Simulation summary

We ran DFT-r2SCAN on a (101)-oriented surface of Sr3TiRuO7 in I4mm (top layer a half-occupied layer of Sr, then O, Sr, O and TiO and, on the other side, top layer a half-occupied layer of Sr, then O, Sr, O and RuO) and found that its average surface energy is 1.17 J/m^2 and its directionally averaged mean tensile surface stress f is 1.6 N/m. When substitutional Au paired with the H interstitial in c-elemental silicon is calculated with DFT-HSE06 (remark: another spin is within 0.1 eV), the net spin magnetic moment ms at defect charge 0 is 2 Bohr magnetons. When a (110)-oriented surface of Zn3MnSe4 in I-42m (top layer Zn2Se2, then ZnMnSe2, from the bulk band edges) is calculated with DFT-HSE06, the IP is 6.33 eV. We ran r²SCAN+rVV10 on Bi2Sn2Te5 in P-3m1 and found that its 1L electron affinity is 4.87 eV, its out-of-plane distance between a layer's outermost nuclei is 15.38 Å, its single-layer strain on separation from the parent crystal is -0.6 %, its bulk interlayer spacing is 18.20 Å and its minimum interlayer atom–atom distance is 3.91 Å. When F at the Te position in CsAg5Te3 in P42/mnm (4f position, fractional coordinates 0.4, 0.4, 0) is calculated with r²SCAN+rVV10 with HSE06 band edges (remark: further charges may be stable), the trap level Et − Ev (-/+) is 0.48 eV and the trap depth Ec − Et (-/+) is 0.04 eV. When Li at the Zn position paired with S at the O position in wurtzite zinc(II) oxide is calculated with DFT-HSE06 (remark: Li_Zn probably holds its hole too weakly here), the association energy (Fermi energy at mid-gap, positive if bound) is 0.04 eV and the association energy (Fermi energy at the conduction band edge, positive if bound) is 0.04 eV. We ran DFT-r2SCAN on a (001)-oriented surface of Y2Pd5Si2 in P4/mmm (top layer a half-occupied layer of Y, then Si) and found that its average surface stress (fxx + fyy)/2 (positive in tension) is 1.3 N/m. When Mg on Si's site next to Sn on Si's site in alpha-quartz SiO2 in P3221 is calculated with DFT-r2SCAN (remark: the host may rearrange around Mg_Si–Sn_Si(+2); the host may rearrange around Mg_Si–Sn_Si(0)), the trap level Et − Ev (0/2+) is -0.59 eV.